Calculated properties

CH3-terminated amorphous SiO2 (4.1 Si-CH3 nm⁻²), surface C atom (bonded to 3 H, and to C of the adsorbate; 1.6 Å above the adsorbate-free surface's top heavy atom) beside reacted EtCOOH (turned into C4H9O2 (with CH3 from the slab, on Si)), at a coverage of 0.69/nm² by r2SCAN on r2SCAN+rVV10 geometries (remark: one small patch, and a learned potential made the glass; other products may be lower) => Bader charge on C in the ground state 0.02 e, Q_Bader of C (final state, incl. core-hole charge) -1.13 e